Simulation summary

| Formula | Case | Functional | Remark | Result |
|---|---|---|---|---|
| SiH$_{2}$Br surface species on C54-TiSi$_{2}$(131) with Si and Ti in the outermost layer (axis lengths a < b < c) | - | rev-vdW-DF2 | this method missed its lab check | formation energy w.r.t. SiH$_{4}$(g) + HBr(g) + H$_{2}$(g) -2.51 eV |
| C-type Dy$_{2}$O$_{3}$ | Mo at the Dy position (MoDy), Wyckoff 8a site, 6-fold coordinated by O, mean neighbour distance 2.28 Å | r2SCAN with HSE06 band edges | less sure for a partly filled d or f shell; the host's gap may be too narrow | (3+/2+) triple donor level above the valence band 2.08 eV; (3+/2+) triple donor level below the conduction band 3.37 eV; (2+/+) double donor level above the valence band 2.77 eV; (2+/+) double donor level below the conduction band 2.68 eV; (+/0) donor level above the valence band 3.29 eV; (+/0) donor level below the conduction band 2.16 eV |
| amorphous InGaZnO_x (In/Ga/Zn molar ratio 1/1/2) | O atom (bonded to 2 Ga and 1 Zn; 2.77 Å from the defect) at interstitial H (charge -1; as H on metal; nearest metals Zn at 1.7 Å, In at 1.9 Å, Zn at 2.7 Å, Ga at 2.9 Å and Zn at 3.4 Å) | LAK on r2SCAN geometries | such values missed their lab check; a learned potential made the glass; usually not the lowest form at this charge; includes a lasting rearrangement of the glass | ¹⁷O C_Q 5.37 MHz |
| SnCl$_{2}$(OH)⁺ + OH dissociation channel of isolated SnCl$_{2}$(OH)$_{2}$⁺ | - | ωB97M-V//ωB97X-D3(BJ) | not checked against measurements | reaction energy for dissociation at 0 K 1.23 eV |
| removal of one iodine atom from an isolated GeCl$_{2}$I$_{2}$ molecule to leave GeCl$_{2}$I | - | B2GP-PLYP-D3(BJ)//ωB97X-D3(BJ) | not checked against measurements | D_0 2.47 eV |
| CH$_{3}$CH$_{2}$CH$_{2}$C(ads) on NiSi(111) with Ni/Si termination | - | r2SCAN+rVV10//rev-vdW-DF2 | the same calculation in rev-vdW-DF2 missed its lab check | reaction energy of formation from gaseous CH$_{4}$ and gaseous H$_{2}$ 2.93 eV |
| monolayer MoS2, with one top S in 16 missing | etch step SOCl2(g) → Cl (on 3 Mo) + SOCl (near the surface, with no covalent bond to it) (SOCl2 breaking its S-Cl bond), simulation cell of 1.40 nm² | r2SCAN+rVV10 | charges from the smooth valence density | total Bader charge of the gas-derived atoms at the transition state -0.29 e |
| rutile TiO2 with 1 La for Ti and 1 interstitial H in 8 formula units | lowest arrangement found, stress-free, space group P1, the ideal rutile cell's axes a ≤ b | LDA | the same calculation in r2SCAN+rVV10 missed its lab check; the rutile cell is partly reconstructed; undoped rutile TiO2 comes out much too soft | frequency of the a-polarised soft phonon 231 cm-1; b-axis soft-mode frequency 231 cm-1; soft-mode frequency along the c axis 126 cm-1; soft-mode share of the a-axis lattice permittivity 0.15; fractional soft-mode contribution to ε$_{ion}$ along b 0.18; proportion of the ionic dielectric response along c arising from the soft phonon 0.13 |